formula & symmetry & case & theory & remark & result \\
\hline
InGaZnO$_4$ with an amorphous structure & - & O atom (bonded to 1 In and 3 Zn; 3.79 Å from the defect) at an O vacancy holding one H (charge +1; as H on metal; the missing O was bonded to 1 In and 3 Zn; nearest metals Zn at 1.8 Å, Zn at 2.0 Å, In at 2.2 Å, Zn at 2.6 Å and Ga at 3.3 Å) & HSE06 on r2SCAN geometries & such values missed their lab check; a learned potential made the glass; the sign means little, as η is near 1 & electric quadrupole coupling constant C_Q of the O-17 nucleus -2.42 MHz \\
a 4-atom Ru cluster on α-cristobalite SiO2(101) with 4.9 F per nm² & - & lowest flat-lying form & r2SCAN+rVV10 & the flat form may be barely stable, or a saddle & shortest Ru-Ru internuclear distance in the cluster 2.21 Å; closest contact with a surface Si atom 2.31 Å; cluster net charge from Bader analysis 0.35 e; net Hirshfeld spin moment of the cluster 0.0 μ_B; cluster adhesion energy referenced to the unrelaxed gas-phase cluster in its supported shape (positive means bound) 1.36 eV \\
pristine Mo(110) & - & Mo(CO)6 adsorbed on a full inhibitor layer of (dimethylamino)trimethylsilane (bound by SiMe3(NMe2) → SiC5H14N* + ½ H2; 2.0 per nm²), less one molecule per cell,, 1.54 nm² of surface per supercell & transition-state theory on r2SCAN+rVV10 & not checked against measurements; the adsorbed molecule has taken so much charge that it has all but reacted; with estimated vibrations & Arrhenius activation energy for molecular desorption (250 °C) 5.83 eV; log10 of the prefactor of molecular desorption in s⁻¹ at 250 °C 20.5; log10(k$_{des}$/s⁻¹) for molecular desorption at 150 °C -49.0; log10(k$_{des}$/s⁻¹) for molecular desorption at 250 °C -35.7; log10(k$_{des}$/s⁻¹) for molecular desorption at 350 °C -26.7 \\
Si$_3$H$_8$ on the silicon-terminated (021) surface of C49-phase TiSi$_2$ (lattice parameters a < c < b) & - & - & detailed balance with unit sticking on r2SCAN+rVV10//rev-vdW-DF2 & the same calculation in rev-vdW-DF2 missed its lab check on binding energies; an adsorbate has partly split & log10 k$_{des}$ (s⁻¹) at 200 °C 6.7; log10 k$_{des}$ (s⁻¹) at 300 °C 8.7; log10 k$_{des}$ (s⁻¹) at 400 °C 10.1 \\
moly disilicide (MoSi$_2$) & I4/mmm, tetragonal & Ge at an interstitial site & RPBE on r2SCAN geometries & not checked against measurements; may not be converged with the cell's size; a lower, disordered structure isn't counted; it pushes an atom of Si off its site & solution energy of Ge relative to bulk Ge 5.79 eV \\
amorphous MoO3 with 4.1 OH per nm² (a model of molybdenum's native oxide) & - & reaction Ru(EtCp)2 → C14H17Ru* + H* (by C-H scission; Ru(EtCp)2 = bis(ethylcyclopentadienyl)ruthenium), 1.46 nm² cell & optB88-vdW//r2SCAN+rVV10 & not checked against measurements; one patch of a glass that a learned potential made & energy of the adsorbed products relative to the separated reactants -1.22 eV \\
amorphous In-Ga-O with In:Ga = 3:1 & - & O atom (bonded to 2 In and 2 Ga; 3.00 Å from the defect) at an O vacancy (charge +2; the missing O was bonded to 2 In and 1 Ga; nearest metals In at 2.1 Å, Ga at 2.4 Å, In at 2.8 Å, In at 3.1 Å and In at 3.5 Å) & DFT-r2SCAN & such values missed their lab check; a learned potential made the glass; includes a lasting rearrangement of the glass & electric quadrupole coupling constant C_Q of the O-17 nucleus 2.60 MHz; electric-field-gradient (EFG) asymmetry η 0.18 \\
amorphous SiOCN with 11 at.% H (Si$_{40}$O$_{40}$N$_{18}$C$_{10}$H$_{14}$ model) & - & reaction Si-N + H2 → Si-H + H-N of one molecule with one Si-N bond, at one 1.75 Å bond picked for a low product, with the attacked Si bonded to 2 O and 2 N, and the leaving N to 3 Si at angles of 125° and 126° to the bond, in the product & r2SCAN+rVV10 & the glass is a bond-switching model & Si(attacked)–N(leaving) distance 3.39 Å; Si–H attack distance (target atom to the attacking atom of the molecule) 1.47 Å; distance between the molecule's attacking and transferred hydrogen atoms 3.30 Å; distance of the transferred hydrogen atom from the leaving nitrogen atom 1.01 Å \\
(CH3)2NNH2* → CH3N(CH2)NH2* + H* on Rh(111) & - & - & RPBE//rev-vdW-DF2 & not checked against measurements & reaction energy E$_{rxn}$, non-interacting separate adsorbates -0.10 eV \\
amorphous Ta2O5 with 4.7 OH per nm² & - & reaction O-H* + HfCl4 → O-HfCl3* + HCl at a full inhibitor layer of butanethiol (bound by BuSH + OH* → C4H9S* + H2O; 3.1 per nm²), less one molecule per cell,, 1.27 nm² cell & HSE06-D3(BJ)//r2SCAN+rVV10 & not checked against measurements; an unconfirmed saddle; one patch of a glass that a learned potential made; the slab has a lower form & E$_{TS}$ relative to the separated reactants -1.18 eV; E$_{TS}$ − E$_{IS}$, with the adsorbed state as initial state (IS) 0.87 eV; change in transition-state energy due to the inhibitor (inhibited − uninhibited, most favorable site on each) 0.38 eV \\
one Pd atom on defect-free freestanding single-layer 1T-PtS$_2$ & - & - & RPBE on r2SCAN+rVV10 geometries & not checked against measurements & barrier to cross the sheet from its landing position 3.71 eV \\
bare Ru(0001) surface & - & surface Ru atom (bonded to 9 Ru, and to N of the adsorbate; 0.2 Å above the adsorbate-free surface's top heavy atom; one of 3 alike) beside intact adsorbed HfCp(NMe2)3, adsorption density 0.99 nm⁻² & r2SCAN+rVV10 & - & Ru-Ru bond length (min) 2.65 Å; longest Ru–Ru bond 2.83 Å; d(Ru–N_ads) 2.20 Å \\
the gas-phase reaction SiI(CH3)3 → Si(CH2)(CH3)2 + HI & - & - & RPBE//PBE0-D3(BJ) & not checked against measurements & ΔH_298K of reaction 271.5 kJ/mol \\
interstitial Ti inside the layer in free-standing monolayer 2H-MoSe2 & - & - & rev-vdW-DF2 & - & stable defect charge q (E$_F$ = midgap) 0.00 e \\
gas-phase reaction SnMe3(NHEt) → SnMe3(NH2) + C2H4 & - & - & transition-state theory on r2SCAN-D4//PBE0-D3(BJ) & not checked against measurements & log10(k∞/s⁻¹) at 200 °C -13.8; log10(k∞/s⁻¹) at 300 °C -9.1; log10(k∞/s⁻¹) at 400 °C -5.8 \\
breaking of the Ge-Si bond in a cluster model of SiGe, GeHF$_2$-SiH$_3$, on reaction with OH⁻ in the aqueous phase & - & 3 extra explicit H2O, [etchant] = 1 M, associative pathway & DLPNO-CCSD(T)/CBS//B3LYP-D4 plus ωB97M-V/SMD solvation & this method missed its lab check; no saddle was found, so a constrained structure stands in for it; in ωB97M-V/SMD it lies below a neighboring minimum, so is no barrier from that side & G(TS1) − G(separated reactants) for Ge–O formation at 25 °C 32.2 kJ/mol \\
aqueous cleavage of the Ti-O bond of Ti(OH)3-OSi(OH)3 (a cluster model of a silicate of Ti) by acid hydrolysis with H3O⁺ & - & 3 extra explicit H2O, [etchant] = 1 M, hydrolysis pathway & LC-ωPBE-D3(BJ)/SMD//B3LYP-D4 & this method missed its lab check; the change with temperature is unreliable; the metal has fewer neighbors than in many solids, so may react far more easily than its film; the metal may hold too few waters; ωB97M-V's barriers on metals are below measured ones; forms with a further bridge, which can be much lower, were left out & log10 of the per-bond transition state theory rate in s⁻¹ at 80 °C in 1 M etchant 5.4; log10 of the per-bond transition state theory rate in s⁻¹ at 160 °C in 1 M etchant 4.7 \\
zinc-blende Si$_{0.5}$Ge$_{0.5}$ & F$\bar{4}$3m, cubic & complex formed by H at an interstitial site and O at an interstitial site, an ordered alloy, charge +1, C1 symmetry, local vibrational mode: the 2nd highest of 5 found about its light atoms, a bend or wag of H across its bond to O & PBEsol at r2SCAN's lattice & further local modes may be missing & harmonic vibrational frequency (64-site supercell, single k-point) 1039 1/cm \\
gaseous ZrCl3(OAc)⁺ & - & doublet, cation of: (acetato)trichlorozirconium & ωB97X-D3(BJ) & - & Zr partial atomic charge (Hirshfeld) 0.84 e; lowest Hirshfeld (stockholder) charge at any one chlorine centre -0.06 e; highest net charge on an individual chlorine atom from Hirshfeld population analysis 0.08 e; Hirshfeld charge on the acetato ligand 0.06 e; unpaired spin population on zirconium from Hirshfeld analysis 0.00; lowest Hirshfeld spin population (N$_α$ − N$_β$) on one Cl atom 0.00 \\
aqueous reaction SiF$_3$-NHSiH$_3$ + H$_2$F$_3$⁻ (Si–N scission, SiN_x cluster model) & - & 3 extra explicit H2O, [etchant] = 1 M, associative pathway & r2SCAN-D4/SMD//B3LYP-D4 & this method missed its lab check & Gibbs free energy of the third intermediate (adduct) relative to the separated reactants at 25 °C -68.5 kJ/mol; ΔG‡ of TS4 (H transfer) measured from the separated reactants at 25 °C -52.2 kJ/mol; free energy of the adduct INT4 relative to the isolated reactants at 25 °C -56.6 kJ/mol; ΔG of TS5 (Si–N cleavage) vs. separated reactants at 25 °C -30.3 kJ/mol; product-complex free energy at 25 °C, referenced to the free reactants -66.5 kJ/mol \\
isolated slab with 8 metal-atom layers built from bulk P21/c HfO$_2$ in the ($\bar{1}$01) orientation & - & with 3 adsorbed NH$_3$ per face in a 35 Å² surface unit cell & one-shot HSE06 on r2SCAN+rVV10 orbitals and geometries & not checked against measurements & specific surface energy (mean of both faces, relative to the crystal and free NH3 at 0 K) 0.4 J/m²; energy with respect to the bulk monoclinic (P21/c) phase and isolated NH$_3$ at 0 K 103.2 meV per cation; integral adsorption energy per NH$_3$, starting from the uncovered film (negative for exothermic uptake) -0.788 eV \\
cleavage of the B–F bond of [BF$_3$-F]⁻ by OH⁻ in water & - & 3 more waters included explicitly, 1 mol dm⁻³ etchant, proceeds directly with no adduct & LC-ωPBE-D3(BJ)/SMD//B3LYP-D4 & this method missed its lab check; continuum solvation is poor at so high a charge & reactant-complex free energy at 25 °C, referenced to the free reactants 41.2 kJ/mol; Gibbs energy at 25 °C of the activated complex (forming B···O, breaking B···F, transfer of H) minus that of the isolated reactants 204.8 kJ/mol; product-complex free energy at 25 °C, referenced to the free reactants -5.6 kJ/mol \\
Si(100)-(2×1) with two Cl atoms per dimer, one at each end & - & C atom (in C4H10AlO; bonded to H, O and 2 C) of reacted AlMe2(OiPr) (split into C4H10AlClO (with Cl from the slab, with no bond to the surface) and CH3 (on Si)), adsorption density 0.85 nm⁻² & PBEsol ΔSCF on r2SCAN+rVV10 geometries & not checked against measurements; other products may be lower & E$_B$(C 1s) − E$_B$(C 1s of C bonded to H, O and 2 C in gaseous AlMe2(OiPr)) -0.78 eV \\
yttrium- and gallium-doped Pca2_1 Hf$_{0.5}$Zr$_{0.5}$O$_2$ with the two dopants on 3.12% and 3.12% of the cation sites respectively and 1.56% of the O sites vacant for charge compensation & - & stress-free boundary conditions, one quasirandom Hf$_{15}$Zr$_{15}$YGaO$_{63}$ simulation cell, whole-cell polarization switching that swaps polar and spacer layers & r2SCAN+rVV10 & not checked against measurements; the band's highest image may be no saddle; another path to the same state is lower & transition-state energy for polarization switching, relative to the initial polar state 101.7 meV per formula unit \\